Calculations on the (103) surface of Pt₃Ga₂Si₄ (I4/mmm, #139) with DFT (r2SCAN) yield a γ_surf of 1.00 J/m^2.